At the harmonic transition-state theory on r²SCAN+rVV10//rev-vdW-DF2 level, the reaction SiH3OC(CH3)(CHC(CH3)(O))* → acac* + SiH3* on Ir(100) (acac: acetylacetonate) (remark: the same calculation in rev-vdW-DF2 missed its lab check on barriers; a lower, chelated state may have been missed; the path may rise further; it probably has a faster way to split; only an estimate, as no saddle converged; a reactant or product has no intact minimum; further bonds break past the saddle) shows a log10(k_1/s⁻¹), forward step, T = 200 °C of 12.4, a log10(k_1/s⁻¹), forward step, T = 300 °C of 12.3 and a log10(k_1/s⁻¹), forward step, T = 400 °C of 12.3.

According to harmonic transition-state theory on optB88-vdW//rev-vdW-DF2, the reaction Rh(acac)(cod)* → Rh(cod)* + acac* on Rh(211) precovered with 7.9 NH per nm² (1.78 nm² cell, acac: acetylacetonate, cod: 1,5-cyclooctadiene) (remark: the same calculation in rev-vdW-DF2 missed its lab check on clean surfaces' barriers; may be too fast, as any rise to the separated fragments isn't counted) has a log10(k_1/s⁻¹), forward step, T = 200 °C of 2.9, a log10(k_1/s⁻¹), forward step, T = 300 °C of 4.7 and a log10(k_1/s⁻¹), forward step, T = 400 °C of 6.0.

At the harmonic transition-state theory on r²SCAN+rVV10//rev-vdW-DF2 level, the reaction MoCp2Cl2* → Mo(cyclo[CCHCHCHCH])CpCl2* + H* on Mo(110) precovered with 11.4 O per nm² (simulation cell of 1.75 nm² in the surface plane) (remark: the same calculation in rev-vdW-DF2 missed its lab check on clean surfaces' barriers; the layer has a lower arrangement that the search missed; the layer rearranges into a higher form than its reference, and a lower one may exist; may be too fast, as any rise to the separated fragments isn't counted) shows a log10(k_1/s⁻¹), forward step, T = 200 °C of -1.7, a log10(k_1/s⁻¹), forward step, T = 300 °C of 0.8 and a log10(k_1/s⁻¹), forward step, T = 400 °C of 2.6.

At the harmonic transition-state theory on r²SCAN+rVV10//rev-vdW-DF2 level, the reaction Ru(cymene)(chd)* → Ru(cyclo[CH2CHCHCHCHCH])(cymene)* + H* on Ru(10-15) precovered with 11.8 H per nm² (1.69 nm² cell, chd: 1,3-cyclohexadiene, cymene: p-cymene) (remark: the same calculation in rev-vdW-DF2 missed its lab check on clean surfaces' barriers; an adsorbate's ring lies on the surface, and has nearly left its metal; an adsorbed state may be short-lived; it may split as it lands; no saddle, as the path falls straight to the products; may be too fast, as any rise to the separated fragments isn't counted) shows a log10(k_1/s⁻¹), forward step, T = 200 °C of 12.6, a log10(k_1/s⁻¹), forward step, T = 300 °C of 12.6 and a log10(k_1/s⁻¹), forward step, T = 400 °C of 12.6.